First-principles data

[r2SCAN meta-GGA] amorphous InGaZnO4 of low density (4.75 g/cm³), Zn atom (bonded to 4 O; 3.91 Å from the defect) at interstitial H (charge -1; as H on metal; nearest metals In at 1.8 Å, Ga at 2.7 Å, Zn at 2.8 Å, Ga at 3.1 Å and In at 3.3 Å) (remark: not checked against measurements; a learned potential made the glass; usually not the lowest form at this charge; without the cell's charged background, about 0.2 eV higher per unit of positive charge; with the core hole its sign may differ): Zn 1s binding energy shift in the initial-state approximation, relative to the Zn mean in the pristine film = 0.29 eV, change in the atom's initial-state Zn 1s binding energy on introducing the defect = -0.13 eV